Computed values

[r²SCAN+rVV10] Sr₂CaPd₃Sb₄ [P4̄m2]: bulk over shear modulus = 3.53
[r²SCAN + spin-orbit coupling] Ba3V4O13 [C2/c], electrons (remark: The electrons are so heavy that they may hop rather than move in bands, which the calculation assumes): highest power factor over relaxation time (600 K) = 1.0 ×10¹⁰ W/(m K² s)